First-principles data

crystal, system, method, remark, "log10(equilibrium coverage) of the molecularly adsorbed species at 250 °C, as a fraction of sites and with reactions neglected"
amorphous SiO2 with 4.1 OH per nm², "methoxo(methyl)bis(methylcyclopentadienyl)hafnium adsorbed on a full inhibitor layer of bis(dimethylamino)dimethylsilane (bound by SiMe2(NMe2)2 + H* → SiC4H12N* + C2H7N; 2.1 per nm²), less one molecule per cell,, 1.45 nm² cell, gas at 10 Pa", transition-state theory on optB88-vdW//r2SCAN+rVV10, not checked against measurements; one patch of a glass that a learned potential made; the reference layer relaxed to a lower form; the slab has a lower form; with estimated vibrations, -3.8
bare Ru(0001), "(cyclopentadienyl)trimethoxohafnium adsorbed on a full inhibitor layer of acetylacetone (enol) (bound by Hacac → C5H7O2* + ½ H2; 2.5 per nm²), less one molecule per cell,, 1.57 nm² cell, gas at 10 Pa", transition-state theory on rev-vdW-DF2//r2SCAN+rVV10, not checked against measurements; with estimated vibrations, -10.6